First-principles data

At the TASK level, an O vacancy near the interface of amorphous Al2O3 on bixbyite In2O3(001) (2.4 Å into the bixbyite In2O3 from interface 1) (remark: one site in one model; a metastable level in HSE06; the same calculation in HSE06 missed its lab check) shows a position of the +2/+1 defect level above the bixbyite In2O3 valence band maximum of 2.44 eV and a position of the +1/0 defect level above the bixbyite In2O3 valence band maximum of 1.70 eV.